Computed values

r²SCAN run on Sr2Bi2O2Te3 in C2/m, neutral O vacancy (V_O), 27-atom cell, from the pure elements finished: formation energy E_f = 3.79 eV
HSE run on Ca3Ru4Ge4 in I-43m, neutral Ru vacancy, 44-atom cell, from the pure elements (remark: doubtful: it includes the strain energy of another functional's geometry) finished: formation energy E_f = 1.20 eV
optB88-vdW run on TiV2NiSi2 in R-3m, neutral Ni vacancy, 24-atom cell, from the pure elements (remark: doubtful: it includes the strain energy of another functional's geometry) finished: formation energy E_f = 0.12 eV
LDA run on HfAuAl in P-6m2, neutral Au antisite on the Hf site (Au_Hf), 36-atom cell, from the pure elements (remark: doubtful: it includes the strain energy of another functional's geometry) finished: formation energy E_f = 1.34 eV
r²SCAN run on La2MnAu3Ge4 in P-4m2, neutral Au antisite on the Ge site (Au_Ge) (site 2 of 3), 30-atom cell, from the pure elements finished: formation energy E_f = -0.06 eV
r2SCAN+rVV10 run on La5Co2Ge in Fmmm, neutral La vacancy (V_La) (14-fold site), 32-atom cell, from the pure elements finished: formation energy E_f = 0.91 eV
WC run on LiPd2 in Fd-3m, neutral Li vacancy, 24-atom cell, Li-rich (remark: doubtful: it includes the strain energy of another functional's geometry) finished: formation energy E_f = 2.80 eV
PET-OMat-S (machine-learned potential) run on Al6BP7 in R3m, neutral Al vacancy (V_Al) (site 2 of 6), 42-atom cell, from the pure elements finished: formation energy E_f = 4.69 eV